Simulation summary

When substitutional W on the Al site at the Σ3 (111)[1-10] symmetric tilt grain boundary of CsCl-type IrAl (solute concentration at the boundary of 1 atom/0.62 nm²) is calculated with GGA-PBEsol (remark: not checked against measurements; the fracture surfaces are metastable), the Rice-Wang change in the work of separation per solute atom (negative if embrittling) (solute at its most stable site on either fracture surface) is 0.30 eV. We ran RPA+rSE@PBEsol//r²SCAN+rVV10 on ZnEt2 adsorbed on bare monoclinic HfO2(-111) (coverage 0.76 per nm², intact) (remark: not checked against measurements) and found that its adsorption energy (negative if bound) is -1.65 eV. We ran LAK on r²SCAN geometries on an O atom (bonded to 3 In and 1 Zn at 1.97 to 2.28 Å) in amorphous In-Ga-Zn oxide (In:Ga:Zn = 4:1:1) (defect-free, quenched sample 4) (remark: such values missed their lab check; a learned potential made the glass) and found that its quadrupole coupling C_Q of ¹⁷O is 1.31 MHz. When the gas-phase dissociative electron attachment e⁻ + BF(NH2) → BF + NH2⁻ is calculated with r²SCAN-D4//ωB97X-D3(BJ) (remark: not checked against measurements), the thermochemical threshold energy at 0 K is 3.11 eV.